ordered GaSb$_{0.5}$As$_{0.5}$ (space group P$\bar{4}$m2, no. 115), superlattice with 2/2 periodicity / PET-MAD-S 1.6 (machine-learned potential) / polycrystalline shear modulus in the Voigt-Reuss-Hill approximation 35.62 GPa / aggregate Young's modulus Y (VRH) 88.18 GPa / ν$_{H}$ 0.238 / empirically predicted hardness H$_{V}$ 5.378 GPa / longitudinal sound velocity v$_{l}$ (polycrystalline) 4.374 km/s / speed of sound (shear waves, polycrystal) 2.565 km/s
LaYRh$_{2}$As$_{2}$ (space group Imm2, no. 44), superlattice with 1/1 periodicity / PET-OMat-S (machine-learned potential) / polycrystalline shear modulus in the Voigt-Reuss-Hill approximation 22.43 GPa / aggregate Young's modulus Y (VRH) 62.90 GPa / highest Γ-point phonon frequency of the simulation cell 255.5 cm-1 / ν$_{H}$ 0.402 / longitudinal sound velocity v$_{l}$ (polycrystalline) 4.253 km/s / speed of sound (shear waves, polycrystal) 1.720 km/s
ordered W$_{0.5}$Mo$_{0.5}$SeS (space group P3m1, no. 156), superlattice with 4/4 periodicity / rVV10 / polycrystalline shear modulus in the Voigt-Reuss-Hill approximation 34.98 GPa / aggregate Young's modulus Y (VRH) 86.50 GPa / ν$_{H}$ 0.236
ordered YAlSi$_{0.5}$Ge$_{0.5}$ (space group C2/m, no. 12), superlattice with 2/2 periodicity / PET-OMAD-S (machine-learned potential) / polycrystalline shear modulus in the Voigt-Reuss-Hill approximation 59.17 GPa / aggregate Young's modulus Y (VRH) 144.3 GPa